Calculated properties

| Compound | Space group | System | Method | Computed smallest direct gap [eV] |
|---|---|---|---|---|
| GeC4Si3 | P3m1 | at 20 GPa | GW (G₀W₀@PBE) | 3.630 |